r2SCAN+rVV10 with HSE06 band edges run on rhombohedral Cs2LiScCl6 (space group R-3m), lithium vacancy, in the growth regime where the defect forms most readily (remark: further charges may be stable) finished: defect formation enthalpy with the Fermi energy at midgap = -0.13 eV
r2SCAN with HSE06 band edges run on Ga3AlN4 (space group Cm), interstitial N, in the growth that favours it most finished: defect formation enthalpy with the Fermi energy at midgap = 5.59 eV